First-principles data

- P-62m Pd2Si (10-10) on a P21/m TiS3 (001) substrate: r²SCAN+rVV10 with HSE06 band edges (remark: this method failed a lab check: a barrier's change between two metals on one substrate) Schottky barrier Φ_n 0.29 eV, Schottky barrier Φ_p 0.80 eV
- crystalline Pt3W in contact with amorphous HfO2: r²SCAN with HSE06 band edges (remark: a learned potential made the glass; doubtful) Schottky barrier Φ_p 3.198 eV
- PtTe on 4H-SiC(000-1): r2SCAN interfacial energy 0.72 J/m2
- interface between SrVO3 and Si (111): r2SCAN interfacial energy -1.08 J/m2
- crystalline TiWC2 in contact with amorphous HfO2, with 2 O/nm² at the interface: r²SCAN with HSE06 band edges (remark: a learned potential made the glass; doubtful) Schottky barrier Φ_p 3.122 eV
- LaAlxIn1−xO3 (x = 0.5)/SrTiO3 heterojunction on a (001) SrTiO3 substrate: a dielectric-dependent hybrid with spin–orbit coupling (remark: this method failed a lab check: barrier for electrons) band offset CBM(SrTiO3) − CBM(LaAl0.5In0.5O3) -2.636 eV
- amorphous La0.8Ta0.2O1.7 deposited on GaN: dielectric-dependent PBE0 (remark: a learned potential made the glass) theoretical band gap of the dielectric 5.484 eV
- largely disordered Sr on amorphous HfO2 with 7 O/nm² between them: r2SCAN (remark: a learned potential made the glass) vacuum WF of the gate electrode with the dielectric removed 2.981 eV